DFT results

Within HSE06, orthorhombic CoNb<sub>15</sub> (Cmmm) (uniaxial strain ∥ [010]: +1.6%, transverse dimensions constant) is found to have a calculated band gap of 0.0 eV.